Calculated properties

hexagonal BN, N–N complex (N_B–N_B), at the measured lattice, charge -1, spin 1/2, about C1 symmetry, nucleus: B with 3 N at 1.46 to 1.49 Å, 2.5 Å from the atom with the most spin | r2SCAN on HSE06 geometries (remark: a lower, rearranged state exists; in a test radical the isotropic part was over 25% off the all-electron value) | isotropic ¹¹B hyperfine coupling a 11.7 MHz | axial ¹¹B hyperfine coupling b (A∥ = a + 2b) 1.80 MHz